Calculated properties

At the rev-vdW-DF2 level, free-standing 2H-phase WS$_{2}$ monolayer with one S atom replaced by NH (remark: a lower bound, as the guest's own compounds aren't counted; not checked against measurements) shows an E$_{f}$(q=0) under W-rich conditions with N and H from N$_{2}$ and H$_{2}$ gas, respectively of -1.26 eV and an E$_{f}$(q=0) under S-rich conditions with N and H from N$_{2}$ and H$_{2}$ gas, respectively of -0.01 eV.

According to HSE, Sn on Mo's site in free-standing monolayer 2H-MoS2 (remark: a lower bound, as the guest's own compounds aren't counted; not checked against measurements) has a neutral defect formation energy under Mo-rich conditions, with μ_Sn referenced to α-Sn of 5.69 eV and a neutral defect formation energy under S-rich conditions, with μ_Sn referenced to α-Sn of 2.77 eV.

According to r2SCAN+rVV10, Cl_Se–V_Se complex with both defects in the same Se plane of free-standing monolayer 2H-WSe$_{2}$ (remark: not checked against measurements) has a ΔH$_{f}$(q = 0) vs Cl$_{2}$ gas and solid Se of 3.45 eV.

At the rev-vdW-DF2 level, interstitial B inside the layer in free-standing monolayer 2H-MoSe2 (remark: not checked against measurements) shows an E$_{f}$^0 referenced to α-boron of 2.72 eV.

According to HSE, Ga_B–V_N complex in free-standing monolayer h-BN (remark: a lower bound, as the guest's own compounds aren't counted; not checked against measurements) has a neutral-state formation energy at B-rich chemical potentials, with solid gallium as the Ga source of 5.78 eV and a neutral-state formation energy at N-rich chemical potentials, with solid gallium as the Ga source of 5.78 eV.

At the rev-vdW-DF2 level, single Al adatom on a freestanding 1T-PtSe$_{2}$ monolayer (remark: depends on the cell's size; the same atoms are lower as another defect; not checked against measurements) shows a neutral defect formation energy referenced to fcc Al of 1.01 eV.

At the HSE level, Mg substitutional at the Mo site of freestanding single-layer 2H-MoTe$_{2}$ (remark: not checked against measurements) shows a defect formation energy in the neutral charge state, with chemical potentials set by hcp Mg and bcc Mo of 2.31 eV.

According to HSE, Be_Sn in free-standing monolayer 1T-SnS$_{2}$ (remark: a lower bound, as the guest's own compounds aren't counted; not checked against measurements) has a formation enthalpy of the neutral defect, ΔH$_{f}$(q = 0), Sn-rich, Be chemical potential set by hcp Be of 0.94 eV and a formation enthalpy of the neutral defect, ΔH$_{f}$(q = 0), S-rich, Be chemical potential set by hcp Be of -0.42 eV.